According to HSEsol, Ag$_{2}$CdGeS$_{4}$ in Pc has a net spin moment of 0.00 μB/atom.
According to r2SCAN, the (21-30) facet of Mg$_{3}$Pt$_{5}$B in P-62m has a surface formation energy of 1.55 J/m^2.
At the r2SCAN level, the (201) facet of SnWO$_{4}$ (tin tungstate) in P2$_{1}$/c shows a surface formation energy of 0.25 J/m^2.
According to r2SCAN, GaNb$_{5}$O$_{12}$ in Cmmm has an enthalpy of formation of -2.68 eV/atom.
According to HSE06, K$_{2}$ZnSnO$_{4}$ in I-4 has an atomic volume of 16.9 A^3/atom.
At the r2SCAN level, Cs$_{2}$Zr$_{27}$Bi$_{18}$N$_{18}$ in P-6m2 shows an atomic volume of 22.6 A^3/atom.
At the HSE06 level, KLa$_{2}$AgTe$_{4}$ in P2$_{1}$/c shows a computed band gap of 1.98 eV.
According to r2SCAN, FeZrN2 in R-3m has an enthalpy of formation of -1.01 eV/atom.